First-principles data

Formula; Case; Theory; Remark; Initial-state ΔBE(Zn 1s) vs. the Zn mean in the defect-free film [eV]; Initial-state Zn 1s core-level shift (CLS) from the same atom's binding energy in the pristine structure [eV]
amorphous InGaZnO4 of low density (5.24 g/cm³); "Zn atom (neighbours O at 1.84, 1.86, 2.07 and 2.13 Å; nearest metal Zn at 3.13 Å; 2.41 Å from the defect) at interstitial H (charge +1; as a hydroxyl; nearest metals Zn at 2.4 Å, Zn at 2.5 Å, In at 2.7 Å, Ga at 3.5 Å and In at 3.6 Å)"; r2SCAN; "not checked against measurements; a learned potential made the glass; without the cell's charged background, about 0.2 eV higher per unit of positive charge; with the core hole its sign may differ"; -0.09; 0.78